Calculated properties

1. melt-quenched amorphous InGaZnO<sub>4</sub> (quench rate 3 K/ps), O atom (bonded to 2 In and 1 Ga; 3.25 Å from the defect) at an O vacancy holding one H (charge -1; as H on metal; the missing O was bonded to 1 In and 2 Ga; nearest metals Ga at 1.6 Å, In at 1.6 Å, Ga at 2.2 Å, In at 3.1 Å and Ga at 3.6 Å): LAK on r²SCAN geometries (remark: such values missed their lab check; a learned potential made the glass; metals trap two of the electrons, and in HSE06 such forms are almost never as stable as charge +1) quadrupole coupling C_Q of ¹⁷O 4.53 MHz